Calculated properties

PET-MAD-S 1.6 (machine-learned potential) predicts that Al2 C1 Hf4 N1 (P-3m1, no. 164) (under biaxial strain of +0.5% in the (0001) plane) has an average volume per atom of 16.1 A^3/atom.

LDA predicts that Ge1 S1 (Cmcm, no. 63) has a formation energy from the elements of -0.36 eV/atom. Experimentally, Ge1 S1 (orthorhombic, Pnma) has a formation enthalpy of -69 kJ/mol, or -0.358 eV/atom.

r2SCAN gives Ge7C (Cm) a density of states N(E) averaged over approximately EF ± 0.2 eV of 0.059 states/eV per atom.

EAM (force field) gives Co7 Pd6 Pt1 (P4/mmm, no. 123) (P = 16 GPa) an average volume per atom of 12.2 A^3/atom.

PBE gives In1 Pb5 Y2 (I4/mmm, no. 139) a c33 of 59.64 GPa, a c44 of 22.22 GPa, a Hill-averaged Poisson ratio of 0.369, a longitudinal acoustic velocity (polycrystalline average) of 2.667 km/s, a polycrystalline transverse sound velocity of 1.214 km/s and a Debye temperature from elastic constants of 133.1 K.

PBEsol predicts that Al2B3N4P (Imm2) has a formation energy from the elements of -0.89 eV/atom.

PBE predicts that Mo1 O2 Se1 (P4/mmm, no. 123) has a calculated energy band gap of 0.00 eV.

LDA gives Mo1 S8 W2 Zr1 (P-6m2, no. 187) (remark: doubtful) a density of states N(E) averaged over approximately EF ± 0.4 eV of 0.121 states/eV per atom.